First-principles data

gaseous CuCp(thf), name: (cyclopentadienyl)(tetrahydrofuran)copper by binary-encounter-Bethe (BEB) theory on G0W0 levels//ωB97X-D3(BJ) (remark: not checked against measurements) -> total electron-impact ionization cross section at 50 eV 27.0 Å², total electron-impact ionization cross section at 70 eV 29.0 Å², total electron-impact ionization cross section at 100 eV 28.8 Å², total electron-impact ionization cross section at 200 eV 24.0 Å², total electron-impact ionization cross section at 500 eV 14.9 Å², total electron-impact ionization cross section at 1000 eV 9.26 Å²
gaseous W(CO)4(OH2), name: aquatetracarbonyltungsten by binary-encounter-Bethe (BEB) theory on G0W0 levels//ωB97X-D3(BJ) (remark: not checked against measurements) -> total electron-impact ionization cross section at 50 eV 20.4 Å², total electron-impact ionization cross section at 70 eV 22.0 Å², total electron-impact ionization cross section at 100 eV 21.8 Å², total electron-impact ionization cross section at 200 eV 18.0 Å², total electron-impact ionization cross section at 500 eV 11.0 Å², total electron-impact ionization cross section at 1000 eV 6.76 Å²
gaseous Fe(C6H6)(C4H6), name: (benzene)(butadiene)iron by binary-encounter-Bethe (BEB) theory on Hartree-Fock orbitals with an ωB97M-V threshold (remark: not checked against measurements; its ionization threshold is unsure) -> total electron-impact ionization cross section at 50 eV 25.6 Å², total electron-impact ionization cross section at 70 eV 27.3 Å², total electron-impact ionization cross section at 100 eV 26.9 Å², total electron-impact ionization cross section at 200 eV 22.0 Å², total electron-impact ionization cross section at 500 eV 13.3 Å², total electron-impact ionization cross section at 1000 eV 8.14 Å²
gaseous InMe(NH3), name: ammine(methyl)indium by binary-encounter-Bethe (BEB) theory on G0W0 levels//ωB97X-D3(BJ) (remark: not checked against measurements) -> total electron-impact ionization cross section at 50 eV 11.8 Å², total electron-impact ionization cross section at 70 eV 12.2 Å², total electron-impact ionization cross section at 100 eV 11.7 Å², total electron-impact ionization cross section at 200 eV 9.34 Å², total electron-impact ionization cross section at 500 eV 5.58 Å², total electron-impact ionization cross section at 1000 eV 3.42 Å²